Simulation summary

r2SCAN+D3(BJ) predicts that neutral Y_Cu in YPt2Cu (P4/mmm) (32-site supercell) (remark: doubtful) has a density of states within about 0.4 eV of the Fermi energy of 0.246 states/eV per atom.

r2SCAN gives N_C in V3SiC (Cmcm) (1 out of 6) a density of states within about 0.4 eV of the Fermi energy of 0.599 states/eV per atom.

r2SCAN gives MgLa2Ni4Sb3 (P-4m2) a density of states within about 0.4 eV of the Fermi energy of 0.560 states/eV per atom.

r2SCAN+SOC predicts that In_Sn (site 2 of 3) in SnGe (P-1) (1 out of 12) has a density of states within about 0.4 eV of the Fermi energy of 0.174 states/eV per atom.

r2SCAN gives neutral Vac_Mg (next to 4 Gd and 4 Mg) in Mg3Gd (Fm-3m) (32-site supercell) (remark: not the ground state) a density of states within about 0.4 eV of the Fermi energy of 0.496 states/eV per atom, a spin polarisation of the electronic states near the Fermi level of -0.57 % and a maximum local spin moment of 7.396 Bohr magnetons.

PBEsol gives La2RuCo3 (P6_3/mmc) a density of states within about 0.4 eV of the Fermi energy of 1.360 states/eV per atom, a Voigt–Reuss–Hill shear modulus of 33.40 GPa, an isotropic Young's modulus in the Voigt–Reuss–Hill (VRH) scheme of 92.33 GPa, an elastic stiffness constant C11 of 173.2 GPa, an elastic stiffness constant C12 of 91.39 GPa and an elastic stiffness constant C13 of 113.0 GPa.

PBEsol predicts that a neutral Ta vacancy (13-fold site) in Ta3Cr (P4/mmm) (32-atom cell) has a density of states within about 0.4 eV of the Fermi energy of 1.164 states/eV per atom.

HSE06 predicts that Zr3TaN (Pm-3m) has a density of states within about 0.4 eV of the Fermi energy of 0.504 states/eV per atom.

r2SCAN-L predicts that Zr2InGa (P4/mmm) has a density of states within about 0.4 eV of the Fermi energy of 0.590 states/eV per atom.

SOGGA predicts that YSc2AlC (P4/mmm) (remark: doubtful: the average over energy may be far from the value at the Fermi level itself, and can even change the other way) has a density of states within about 0.4 eV of the Fermi energy of 0.449 states/eV per atom.

LDA predicts that Mn_V (site 1 of 4) in HfNbV2C4 (R3m) (25% Mn doping) has a density of states within about 0.4 eV of the Fermi energy of 0.433 states/eV per atom, a spin polarisation of the electronic states near the Fermi level of -4.33 % and a maximum local spin moment of 1.974 Bohr magnetons.

HSE06 predicts that neutral N_i in ZrTi2AgN (P4/mmm) (30-site supercell) has a density of states within about 0.4 eV of the Fermi energy of 0.437 states/eV per atom.

r2SCAN+rVV10 predicts that CrPt2 (Fmmm) has a density of states within about 0.4 eV of the Fermi energy of 0.644 states/eV per atom and a maximum local spin moment of 2.903 Bohr magnetons.

HSE06 gives Mg4IrPtAl2 (P-6m2) a density of states within about 0.4 eV of the Fermi energy of 0.396 states/eV per atom.

r2SCAN predicts that Nb_Hf (site 1 of 2) in Hf4C2SbAs (P-6m2) (1 out of 16) has a density of states within about 0.4 eV of the Fermi energy of 0.398 states/eV per atom.

r2SCAN gives Zr3Pd2Zn (P4mm) a density of states within about 0.4 eV of the Fermi energy of 0.761 states/eV per atom.